DFT results

At the scalar-relativistic r²SCAN level, an isolated K⁰–Se⁰ atom pair (spin-polarized (unrestricted), lowest state found) shows a net number of unpaired spins (1.8 Å apart) of 1, a net number of unpaired spins (2 Å apart) of 1, a net number of unpaired spins (2.2 Å apart) of 1 and a net number of unpaired spins (2.4 Å apart) of 1.
According to ωB97M-V//r²SCAN+rVV10, the reaction O-H* + Hf(OtBu)4 → O-Hf(OtBu)3* + tBuOH (Hf(OtBu)4 = tetrakis(tert-butoxo)hafnium) at a full inhibitor layer of butylphosphonic acid (bound by BuPO3H2 + OH* → PC4H10O3* + H2O; 3.4 per nm²), less one molecule per cell, on amorphous SiO₂ surface with an OH density of 4.1 nm⁻² (slab cell with a surface area of 1.45 nm²) (remark: not checked against measurements; one patch of a glass that a learned potential made; the separated products may be too high; the slab has a lower form) has a reaction energy (from the separated reactants to the separated products) of -0.13 eV.
At the r²SCAN+rVV10 on rev-vdW-DF2 geometries level, one Pt atom on a free-standing 1H-TaS₂ sheet with an isolated Ta vacancy (remark: this method missed its lab check; noisy, as this method makes the sheet falsely magnetic) shows a binding energy (at its deepest site, against the free atom, positive if bound) of 9.17 eV, an energy relative to the free atom (at the transition state for passing through) of -8.85 eV, an energy relative to an adatom on the pristine sheet (at its deepest site) of -5.43 eV and an energy relative to an adatom on the pristine sheet (at the transition state for passing through) of -5.11 eV.
According to r²SCAN-D4//ωB97X-D3(BJ), the gas-phase dissociative electron attachment e⁻ + NiCl2(SMe2) → NiCl2⁻ + Me2S (remark: not checked against measurements) has a thermochemical threshold energy at 0 K of -1.45 eV.
According to transition-state theory with Eckart tunneling on r²SCAN-D4//ωB97X-D3(BJ), the gas-phase proton-transfer reaction WOF₄ + N₂H₄ → WO(NH₂NH)F₃ + HF (remark: the same calculation in ωB97M-V missed its lab check on rates) has a log10 of the rate constant in cm³ molecule⁻¹ s⁻¹ (100 °C, high-pressure limit) of -14.6, a log10 of the rate constant in cm³ molecule⁻¹ s⁻¹ (200 °C, high-pressure limit) of -14.6, a log10 of the rate constant in cm³ molecule⁻¹ s⁻¹ (300 °C, high-pressure limit) of -14.6 and a log10 of the rate constant in cm³ molecule⁻¹ s⁻¹ (400 °C, high-pressure limit) of -14.6.
At the harmonic transition-state theory on rev-vdW-DF2 level, the reaction SiBrI2* → SiI2* + Br* on Si-terminated tetragonal MoSi2(112) (remark: this method missed its lab check on barriers; the surface itself rearranges) shows a log10 of the forward rate constant in s⁻¹ (200 °C) of 7.7, a log10 of the forward rate constant in s⁻¹ (300 °C) of 8.5 and a log10 of the forward rate constant in s⁻¹ (400 °C) of 9.1.
At the scalar-relativistic CCSD(T) level, an isolated O⁰–Os⁰ atom pair (lowest state found, E(AB) − E(A) − E(B)) (remark: not checked against measurements) shows an interaction energy (0.2 Å apart) of 9483.9 eV, an interaction energy (0.3 Å apart) of 3778.8 eV, an interaction energy (0.35 Å apart) of 2516.4 eV, an interaction energy (0.4 Å apart) of 1733.2 eV, an interaction energy (0.45 Å apart) of 1231.9 eV and an interaction energy (0.5 Å apart) of 895.1 eV.
According to CCSD(T)//ωB97X-D3(BJ), electron-impact dissociative attachment of ClNO₂ gas forming NO₂ and Cl⁻ (remark: not checked against measurements) has a thermochemical threshold energy at 0 K of -2.12 eV.
According to LAK + Landauer transport, Ru substituting for Al at the Σ5 (210)[001] symmetric tilt grain boundary in L12 Al₃Sc (solute coverage of 0.89 nm⁻²) (remark: the same calculation in r2SCAN missed its lab check on pure metals' clean boundaries; may not be converged) has a specific resistance added to the clean boundary's of 0.67 fΩ m², a specific resistance of 2.24 fΩ m², a mean electron reflection probability of 56.2 % and a Landauer conductance per area of 0.2514 ×10¹⁵ S/m².
At the CCSD(T)//ωB97X-D3(BJ) level, the gas-phase dissociative electron attachment e⁻ + BFI → BI + F⁻ (remark: not checked against measurements) shows a thermochemical threshold energy at 0 K of 2.16 eV.
At the ωB97X-D3(BJ) level, the transition state of the gas-phase silylation Rh(EtCp)(chd) + SiH4 → Rh(SiH3)(chd) + EtCpH (singlet path, step 1 of 2; EtCpH: 1-ethylcyclopentadiene, chd: 1,3-cyclohexadiene) shows a H-C distance (bond that the reaction forms) of 2.70 Å and a H-C Mayer bond order (bond that the reaction forms) of 0.00.
According to HSE06 (relaxed in HSE06), the Cl_O defect in melt-quenched amorphous InGaZnO₄ (quench rate: 3 K/ps) (averaged across sites, E_F at the CBM, relative to half the Cl₂ and half the O₂ energies) (remark: a learned potential made the glass; not checked against measurements) has a formation energy (charge +1) of 1.88 eV.
At the harmonic transition-state theory on RPBE//rev-vdW-DF2 level, the decomposition of surface-bound SiCl₄ to surface-bound SiCl₃ and chlorine adatom on Rh(211) (remark: the saddle is mainly another motion than the bond's breaking; further bonds break past the saddle) shows a log10 of the backward rate constant in s⁻¹ (300 °C, per site at unit coverages) of -3.2 and a log10 of the reaction probability per collision from the gas (300 °C) of -7.8.
At the ωB97X-D3(BJ) level, the RuF₅ + N₂H₄ → Ru(NH₂NH)F₄ + HF TS (protolysis, gas phase) (quartet path) shows a magnitude of the imaginary frequency of 116 cm-1, a total Hirshfeld charge on the first reactant's atoms of -0.46 e and a net spin population on the first reactant's atoms of 2.04.
At the r²SCAN with HSE06 band edges level, C_{O} in ferroelectric orthorhombic HfO₂ (at the 4a Wyckoff position with 4 Hf + 3 O neighbours, average distance 2.33 Å) (remark: an unsure finite-size correction; the host's gap may be too narrow) shows a transition level above valence band (+6/+4) of 2.04 eV and a transition level below conduction band (+6/+4) of 4.05 eV.
At the LAK on r²SCAN geometries level, a Ga atom (neighbours O at 1.83, 1.85 and 1.91 Å; H at 1.56 Å; nearest metal Zn at 2.85 Å; 1.56 Å from the defect) at interstitial H (charge -1; as H on metal; nearest metals Ga at 1.6 Å, Zn at 2.4 Å, Ga at 3.0 Å, Ga at 3.2 Å and Zn at 3.3 Å) in amorphous Ga-Zn mixed oxide with a molar Ga-to-Zn ratio of 1:1 (remark: such values missed their lab check; a learned potential made the glass; usually not the lowest form at this charge) shows a quadrupole coupling C_Q of ⁷¹Ga of -20.9 MHz and a field-gradient asymmetry η of 0.88.
At the LAK on r²SCAN geometries level, a Zn atom (bonded to 4 O; 3.74 Å from the defect) at an O vacancy (charge 0; the missing O was bonded to 1 In, 1 Ga and 2 Zn; nearest metals Ga at 1.6 Å, In at 1.7 Å, Zn at 2.4 Å, Zn at 2.5 Å and Zn at 3.5 Å) in amorphous phase of In-Ga-Zn-O with 4:1:1 cation stoichiometry (remark: such values missed their lab check; a learned potential made the glass) shows a quadrupole coupling C_Q of ⁶⁷Zn of 29.0 MHz.
At the HSE06-D3(BJ)//r²SCAN+rVV10 level, the reaction Al* + 3 F* + 3 H(Me2amd)(g) → Al vacancy + Al(Me2amd)3(g) + 3 HF(g) (Me2amd = N,N'-dimethylacetamidinate) at a top Al atom (originally bonded to 5 F) on α-AlF₃(011̄2) (CN = 5 site) (A = 1.92 nm² per surface cell) (remark: r2SCAN+rVV10 missed its lab check on which materials etch) shows an overall reaction energy per atom removed of 5.96 eV.
At the ωB97M-V//r²SCAN+rVV10 level, EtSH adsorbed on β-Si3N4(0001) with 6.0 OH and 6.0 NH per nm² (coverage 0.67 × 10¹⁴ cm⁻², molecular state) (remark: not checked against measurements; the surface is metastable, as it has a lower form) shows an adsorption energy (negative if bound) of -0.56 eV.
According to LAK on r²SCAN geometries, an O atom (bonded to 2 In and 1 Ga at 1.83 to 2.12 Å) in amorphous phase of In-Ga-Zn-O with 3:2:1 cation stoichiometry (defect-free quenched configuration #2) (remark: such values missed their lab check; a learned potential made the glass) has a quadrupole coupling C_Q of ¹⁷O of 5.27 MHz.
According to rev-vdW-DF2, the reaction CH3C(CH2)C(CH3)CH3* → dmbd* + H* on Ru(10-11) (dmbd: 2,3-dimethylbutadiene) has a C-H distance in the transition state (breaking bond) of 1.43 Å, a magnitude of the transition state's imaginary frequency (rigid slab) of 638 cm-1, a net Bader charge on the adsorbate in the transition state of -0.41 e and a zero-point correction to the forward barrier of -0.12 eV.
According to transition-state theory on rev-vdW-DF2//r²SCAN+rVV10, the reaction Ta(NMe2)5 → Ta(NMe2)4* + NMe2* (Ta(NMe2)5 = pentakis(dimethylamido)tantalum) at a full inhibitor layer of bis(dimethylamino)dimethylsilane (bound by SiMe2(NMe2)2 → SiC4H12N* + C2H6N*; 1.3 per nm²), less one molecule per cell, on bare W(110) surface (at a gas pressure of 10 Pa, in a 1.48 nm² simulation cell) (remark: not checked against measurements; with estimated vibrations) has a log10 of the reverse rate constant in s⁻¹ (250 °C) of -3.7 and a log10 of the reaction probability per collision (250 °C) of -10.5.
At the r²SCAN+rVV10 level, the reaction Ga(C2H5)3(g) → Ga(C2H5)2* + C2H5* (dissociative adsorption; Ga(C2H5)2 goes to the P atom and C2H5 to the In atom) at the two atoms of one dimer (bare In and bare P) on clean mixed-dimer InP(001)-(2×4) surface (lateral cell area of 2.77 nm²) shows a length of the new Ga-P bond in the product of 2.30 Å and a length of the new C-In bond in the product of 2.19 Å.
According to rev-vdW-DF2//r²SCAN+rVV10, the reaction H(g) → H(surface) on H adsorbed on clean AlN(101̄0), coverage 6.5 nm⁻² (A = 0.93 nm² per surface cell) (remark: not checked against measurements) has a mean reaction energy (from zero up to this coverage) of -3.24 eV.